Crystal	Symmetry	Method	Remark	Calculated E_g [eV]
Mn5O8	C2/m, #12	DFT-HSE06	-	2.3
SrHf4S8	C2/m, #12	DFT-HSE06	-	0.0
LiRa2ReO6	Fm-3m, #225	DFT-HSE06	-	3.3
potassium uranate (K2UO4)	I4/mmm, #139	DFT-HSE06	-	3.9
Y8CTe3Se3	R-3m, #166	DFT-HSE06	-	0.0
Rb2NaZrCl6	Fm-3m	DFT-HSE06	-	1.4
Rb2CrI4	I4/mmm, #139	r2SCAN+U+rVV10	-	0.0
AgCoRuF6	P-31c	DFT-HSE06	-	2.7
C9H12N4S	P-1	DFT-HSE06	-	3.2
InSe3	P1, #1	DFT-HSE06	-	1.4
Bi6GaNb3O18	P1, #1	DFT-HSE06	-	3.6
Rh3Ir2Cu	P4/mmm, #123	DFT-r2SCAN	-	0.0
LiSr3MoO6	C2/c	DFT-HSE06	-	1.5
La3CuSe6	P21/m	DFT-HSE06	-	1.8
hafnium oxysulfide (HfOS)	P213, #198	GW (G0W0@r2SCAN)	-	4.4
Rb2BaZn2S4	C2/m, #12	r2SCAN+rVV10	-	2.4
Li4VF7	F-43m, #216	DFT-HSE06	-	3.7
HfTiS4	P2/m	DFT-HSE06	-	1.1
ScHfRu	Amm2, #38	DFT-r2SCAN	-	0.0
Ba2PrNbO6	P21/c, #14	DFT-HSE06	4f levels left out	4.5
Fr2Rb2CdSb2	R-3m, #166	DFT-HSE06	-	1.0
Na2Ga2GeO6	C2/m, #12	DFT-HSE06	-	5.2
Mn2VO4(OH)	Pnma, #62	DFT-HSE06	-	2.8
RbCeTa2O7	P4/mmm, #123	DFT-HSE06	-	2.8